RuSi2 (Fm-3m)
functional: DFT (PBE)
atomic volume: 15 Å^3/atom

Mn2Ta2O7 (Fd-3m), biaxial ε∥ = -0.8%, (001) plane
functional: SevenNet-l3i5 (machine-learned potential)
remark: not the ground state
atomic volume: 13 Å^3/atom